Simulation summary

Br1 F6 Li1 Rb2 (Pmmn); r2SCAN; electron effective mass along a: 0.92 m_0; effective electron mass in the b direction: 2.3 m_0; c-axis electron effective mass: 7.0 m_0
La8AuIn2 (C2/m); r2SCAN (remark: metallic, and in good metals electrons carry most of the heat); B/G: 2.67; speed of longitudinal sound waves: 2.86 km/s; transverse sound velocity: 1.43 km/s; average elastic wave velocity v_m: 1.61 km/s; Debye temperature (Θ_D): 149 K; minimum lattice contribution to the thermal conductivity: 0.31 W m⁻¹ K⁻¹
Ge2 Mg1 Pt2 Sr1 (P3̄m1); r2SCAN (remark: metallic, and in good metals electrons carry most of the heat); B/G: 2.41; speed of longitudinal sound waves: 3.96 km/s; transverse sound velocity: 2.05 km/s; average elastic wave velocity v_m: 2.29 km/s; Debye temperature (Θ_D): 251 K; minimum lattice contribution to the thermal conductivity: 0.61 W m⁻¹ K⁻¹
lead manganite (PbMnO₃) (C2/c); r²SCAN+U; magnetic moment: 0.00 μ_B/atom
Ag1 Au2 Ga1 (P4/mmm); r2SCAN; color coordinate L*: 89; color coordinate a*: -1; color parameter b*: 2; C*: 2
MgSO4 (Cmcm); r²SCAN shifted to the HSE06 gap; direct absorption onset at α = 1 μm⁻¹: 9.21 eV; calculated absorption onset energy minus bandgap: 1.42 eV; direct absorption onset at α = 10 μm⁻¹: 9.89 eV; α at 589 nm (direct transitions only): 0.00 per μm; ideal PCE at 0.5 μm absorber thickness (direct transitions only): 0.0 %
TiNbMo4 (Cmmm); r2SCAN; elastic stiffness constant C11: 353 GPa; elastic stiffness constant C12: 138 GPa; elastic stiffness constant C13: 192 GPa; elastic stiffness constant C22: 367 GPa; elastic stiffness constant C23: 136 GPa; elastic stiffness constant C33: 351 GPa
Fe6 La1 Sn6 (P6/mmm); r2SCAN; average La Bader charge: 1.25 e; average Fe Bader charge: 0.05 e; average Sn Bader charge: -0.26 e
Br7 K1 Ti2 (P2₁/m); r²SCAN+U+rVV10; distance between the nearest titanium and bromine atoms: 2.43 Å; distance between the nearest potassium and bromine atoms: 3.52 Å
Bi1 Se5 Y5 (C2/m); r²SCAN+rVV10; average Y Bader charge: 1.80 e; average Bi Bader charge: -1.77 e; average Se Bader charge: -1.45 e
Li1 Rb1 Te3 Th1 (Cmcm); r²SCAN+rVV10 shifted to the HSE06 gap; calculated absorption onset energy minus bandgap: 0.25 eV; direct absorption onset at α = 10 μm⁻¹: 2.79 eV; α at 589 nm (direct transitions only): 0.00 per μm; ideal PCE at 0.5 μm absorber thickness (direct transitions only): 11.3 %
C2 N2 Ta1 Ti3 (R3̄m); r2SCAN; absorptive part of the interband relative permittivity at 0.5 eV: 23; absorptive part of the interband relative permittivity at 0.75 eV: 15; absorptive part of the interband relative permittivity at 1 eV: 11; absorptive part of the interband relative permittivity at 1.25 eV: 5.9; absorptive part of the interband relative permittivity at 1.5 eV: 4.0; absorptive part of the interband relative permittivity at 2 eV: 5.0
Cu1 Pt1 S4 (C2/c); r²SCAN+rVV10; heat of formation: -0.18 eV/atom
Cs2NaScSb2 (Ibam); r²SCAN+rVV10; average QTAIM atomic volume of Cs: 43.0 Å3; average QTAIM atomic volume of Na: 10.9 Å3; average QTAIM atomic volume of Sc: 14.1 Å3; average QTAIM atomic volume of Sb: 60.1 Å3
P2 Pa1 Pu1 (R3̄m); r2SCAN; distance between the nearest protactinium and phosphorus atoms: 2.81 Å; distance between the nearest plutonium and phosphorus atoms: 2.85 Å
As1 Cl6 Cu1 K2 (C2); r²SCAN+rVV10; absolute value of the nuclear quadrupole coupling constant of copper: 16.6 MHz; highest ν_NQR(Cu): 8.51 MHz; EFG V_zz (As): 3.45 ×10²¹ V/m²; As quadrupolar asymmetry parameter η_Q: 0.97; absolute value of the nuclear quadrupole coupling constant of arsenic: 25.9 MHz; highest ν_NQR(As): 14.9 MHz